A surface Zn atom (bonded to 2 F and O, and to F of the adsorbate; 1.2 Å below the adsorbate-free surface's top heavy atom; one of 2 alike) beside reacted ClF3 (split into ClF2 (on O and Zn) and F (on Zn)) on fluorinated wurtzite ZnO(10-10) (F coverage 11.9 nm⁻²) (adsorbed at an areal density of 0.75/nm²) was studied in PBEsol ΔSCF on r2SCAN+rVV10 geometries (remark: its lab check passed, but had no case like this; the surface is metastable, as it has a lower form; other products may be lower), where its core-level Zn 2p3/2 binding-energy shift (relative to the substrate's own line) equals 0.65 eV.